compound, case, method, remark, result
"two-layer SnSSe on SnSe2 heterostructure in the AbC AcB stacking, with S-Sn-Se sequence from the bottom in the top layer", "stacking listed bottom to top, anions in uppercase, layers strained to a common in-plane lattice constant", optB86b-vdW, not checked against measurements; sensitive to the choice of valence shells, interlayer spacing between the facing atomic planes 2.924 Å
a bilayer of H-WSeTe (Se-W-Te from the bottom) on H-WSeTe (Te-W-Se from the bottom) in AbA BcB stacking, "sites lettered from the bottom, anions in capitals", LDA, not checked against measurements, interlayer spacing between the facing atomic planes 2.984 Å; electrostatic potential step (vacuum above minus below) -92.2 mV; interlayer shear mode of rigid layers 16.4 cm-1; interlayer breathing mode of rigid layers 25.9 cm-1; splitting of the top two valence bands at K 98 meV; mean electrostatic potential at the upper layer's atoms minus the lower's -90.3 mV
monolayer HfS2 on a polar monolayer of CuBiP2S6, "√3×√3 on 1×1 cells, rotated by 30°, the polar layer strained to fit, the polar layer's dipole away from HfS2, which lies on its side without the Cu", optB86b-vdW, not checked against measurements, interlayer spacing between the facing atomic planes 3.040 Å; electrostatic potential step (vacuum above minus below) -0.340 V
an antiparallel bilayer of GaSe-type AlSe on ZrS2 in AbC AccA stacking, "sites lettered from the bottom, anions in capitals, strained to a common lattice", LDA, not checked against measurements, interlayer spacing between the facing atomic planes 2.951 Å; electrostatic potential step (vacuum above minus below) 135.6 mV; interlayer shear mode of rigid layers 18.3 cm-1; interlayer breathing mode of rigid layers 38.3 cm-1
heterobilayer of parallel GaSe-type AlSe stacked on HfSe2 in the AbC AbbA configuration, "stacking listed bottom to top, anions in uppercase, layers strained to a common in-plane lattice constant", LDA, not checked against measurements, interlayer spacing between the facing atomic planes 2.976 Å; electrostatic potential step (vacuum above minus below) 149.6 mV; interlayer shear mode of rigid layers 17.2 cm-1; interlayer breathing mode of rigid layers 30.7 cm-1
a bilayer of PtSSe (Se-Pt-S from the bottom) on HfS2 in AbC AbC stacking, "sites lettered from the bottom, anions in capitals, strained to a common lattice", LDA, not checked against measurements, interlayer spacing between the facing atomic planes 2.787 Å; electrostatic potential step (vacuum above minus below) -669.8 mV; interlayer shear mode of rigid layers 19.7 cm-1; interlayer breathing mode of rigid layers 31.7 cm-1
1L AlS (GaSe type) on polar 1L Ga2S3 (α-In2Se3 type), "1×1/1×1 commensurate cells, polar layer strained to fit, polarization directed away from AlS (GaSe type), which sits on the polar layer's sixfold face", rev-vdW-DF2, not checked against measurements, interlayer spacing between the facing atomic planes 3.120 Å; electrostatic potential step (vacuum above minus below) -1.376 V